Computed values

gas-phase dissociation AlMe2(NHMe)⁻ → AlMe2⁻ + NHMe
functional: ωB97M-V//ωB97X-D3(BJ)
remark: not checked against measurements; the ion is at best metastable
dissociation energy D_0: 3.10 eV

dissociation of gaseous IrH(CO)3⁺ into Ir(CO)3 and H⁺
functional: ωB97M-V//ωB97X-D3(BJ)
remark: not checked against measurements
dissociation energy D_0: 8.52 eV

gas-phase dissociation RhCp(CO)(PH3)⁻ → RhCp(PH3)⁻ + CO
functional: ωB97M-V//ωB97X-D3(BJ)
remark: not checked against measurements; far from the other functionals
dissociation energy D_0: 1.46 eV

the gas-phase dissociation SbH2⁻ → SbH⁻ + H
functional: ωB97M-V//ωB97X-D3(BJ)
remark: not checked against measurements
dissociation energy D_0: 2.69 eV

gas-phase reaction CHF2CF2⁻ → C2HF3⁻ + F, parent molecule: 1,1,2,2-tetrafluoroethyl radical
functional: ωB97M-V//ωB97X-D3(BJ)
remark: not checked against measurements
dissociation energy D_0: 4.79 eV

gas-phase dissociation ZrCl3(StBu)⁺ → ZrCl2(StBu) + Cl⁺
functional: ωB97M-V//ωB97X-D3(BJ)
remark: not checked against measurements
dissociation energy D_0: 9.04 eV

gas-phase dissociation SiH2(NMe2)2⁺ → SiH(NMe2)2⁺ + H
functional: ωB97M-V//ωB97X-D3(BJ)
remark: not checked against measurements
dissociation energy D_0: 1.59 eV

reaction GeCl3(NH2)⁺(g) → GeCl2(NH2)⁺(g) + Cl(g)
functional: ωB97M-V//ωB97X-D3(BJ)
remark: not checked against measurements
dissociation energy D_0: 1.60 eV

the gas-phase dissociation IrOCl⁻ → IrO⁻ + Cl
functional: ωB97M-V//ωB97X-D3(BJ)
remark: not checked against measurements; a ground state's spin is unsure
dissociation energy D_0: 4.80 eV

gas-phase reaction IrO4⁻ → IrO3⁻ + O
functional: ωB97M-V//ωB97X-D3(BJ)
remark: not checked against measurements; unsure, as CCSD(T) disagrees
dissociation energy D_0: 2.30 eV

gas-phase dissociation CF3CH=CHF⁺ → CF3CCHF + H⁺, parent molecule: (E)-1,3,3,3-tetrafluoropropene
functional: ωB97M-V//ωB97X-D3(BJ)
remark: not checked against measurements
dissociation energy D_0: 7.78 eV

gas-phase reaction SnCl3I⁻ → SnCl2I⁻ + Cl
functional: ωB97M-V//ωB97X-D3(BJ)
remark: not checked against measurements
dissociation energy D_0: 2.09 eV